Calculated properties

* Rh4In3Ga (space group P4/mmm): DFT-r2SCAN compression modulus 179 GPa
* Gd$_{2}$CoSi$_{2}$ (space group C2/m, No. 12): DFT-r2SCAN compression modulus 88 GPa
* Na2CaV4O12 (space group P4/nbm): r²SCAN+U compression modulus 49 GPa
* FeCoSi (space group Pnma, No. 62): DFT-PBEsol compression modulus 239 GPa
* NiFeGaO$_{4}$ (space group P4$_{1}$22, No. 91): DFT-r2SCAN compression modulus 206 GPa
* inverse trirutile V$_{2}$WO$_{6}$: DFT-r2SCAN compression modulus 223 GPa
* GeVO$_{4}$ (space group Cmmm, No. 65): r²SCAN+U compression modulus 262 GPa
* β-SnB$_{4}$O$_{7}$: DFT-r2SCAN compression modulus 146 GPa
* Heusler YAg$_{2}$In: DFT-r2SCAN compression modulus 85 GPa
* Ta$_{3}$Al$_{2}$C (space group P4$_{1}$32, No. 213): DFT-r2SCAN compression modulus 219 GPa
* SmMn6Sn6 (space group P6/mmm): DFT-r2SCAN compression modulus 63 GPa
* monoclinic NiP$_{2}$: r²SCAN+rVV10 compression modulus 123 GPa